Simulation summary

When CdHgS2 [C2] (+2.4% biaxial strain in the (010) plane, other dimensions held) is calculated with r²SCAN (remark: without LO-TO splitting), the highest zone-center phonon is 327 cm⁻¹.

When Ge2W [I4/mmm] is calculated with HISS, the calculated band gap is 0.00 eV.

When Hf2Zr2CN3 [P4mm] is calculated with GGA-PBEsol, the phonon-limited resistivity at 300 K is 15.8 μΩ cm.

When IrInS [Pmn21] is calculated with GGA-PBEsol (remark: doubtful), the electron effective mass is 0.65 electron masses.

We ran r²SCAN on InGaBP3 [P63mc] (-2% biaxial strain in the (0001) plane) (remark: without LO-TO splitting) and found that its highest zone-center phonon is 705 cm⁻¹.

We ran rVV10 on Cu2TeI6 [R-3] and found that its elastic constant C33 is 24.28 GPa, its elastic constant C44 is 5.52 GPa and its Poisson's ratio (Hill average) is 0.312.

When CSe [Pnma] is calculated with HSE06+D3 (remark: without LO-TO splitting), the highest zone-center phonon is 1100 cm⁻¹.

We ran r²SCAN+SOC on Ti3In2Al [P4/mmm] and found that its formation energy is -0.32 eV per atom.

When α-BeO (-1.5% uniaxial strain along [0001]) is calculated with GGA-PBEsol, the lowest optical phonon at the zone centre (negative if imaginary) is 327.8 cm⁻¹, the mean lattice thermal conductivity at 300 K is 381.7 W/(m K), the lattice thermal conductivity across the c axis at 300 K is 377.4 W/(m K), the lattice thermal conductivity along the c axis at 300 K is 390.3 W/(m K) and the mean lattice thermal conductivity at 300 K with a single isotope of each element is 389.4 W/(m K). Experimentally, unstrained BeO (P63mc) has a thermal conductivity of 272 W/(m K) (300 K, 99.5% BeO) and a thermal conductivity of 2.5 W/(cm K) (approximate). Experimentally, unstrained BeO (bromellite, P63mc) has a thermal conductivity of 370 W/(m K) (in the basal plane).

When NbVAu2 [P4/mmm] (+1.5% biaxial strain in the (110) plane, other dimensions held) is calculated with r²SCAN, the mean distance to the nearest neighbour is 2.792 Å, the shortest distance from V to its first shell of neighbours is 2.792 Å and the longest distance from V to its first shell of neighbours is 2.909 Å.

We ran r²SCAN on InGa5Sb6 [Pmm2] and found that its volume is 29.8 Å³ per atom.

We ran GGA-PBEsol on Mg2InGa3O8 [R-3m] and found that its calculated band gap is 2.66 eV.